Crystal; Symmetry; Theory; Shear modulus [GPa]; Young's modulus [GPa]; Poisson ratio; Density [g/cm³]; Hydrostatic bulk modulus [GPa]; Universal anisotropy index
Cu2GaS3; Cc; r2SCAN meta-GGA; 31.8; 85.0; 0.34; 4.46; 86.1; 1.0
tetragonal Zr3Se; #86; r2SCAN meta-GGA; 53.8; 140; 0.31; 7.10; 121; 0.02
tetragonal MnCoNi2; #123; r2SCAN meta-GGA; 82.4; 213; 0.30; 8.41; 173; 1.5
BaLa2Ge2S8; Cc; r²SCAN+rVV10; 14.4; 38.9; 0.35; 4.05; 41.1; 0.46